Simulation summary

1. Co₃NiY₄ (Pmm2, no. 25): r²SCAN EFG V_zz (Ni) 1.88 ×10²¹ V/m², electric field gradient asymmetry η at the nickel nucleus 0.56, absolute value of eQV_zz/h at the nickel nucleus 7.36 MHz, frequency of the uppermost Ni NQR line 3.87 MHz
2. Ru₂Sn₇Y₃ (Cmmm, no. 65): r²SCAN resistivity–mean free path product along the worst axis 35.4 ×10⁻¹⁶ Ω m²
3. ordered K₀.₅Na₀.₅MgCl₃ (C2/c, no. 15): HSE calculated bandgap energy 6.06 eV
4. Cs2Hg2SnBr4 (I4/mmm): r²SCAN+rVV10 average Cs Bader charge 0.84 e, average Hg Bader charge 0.05 e, average Sn Bader charge 1.03 e, average Br Bader charge -0.70 e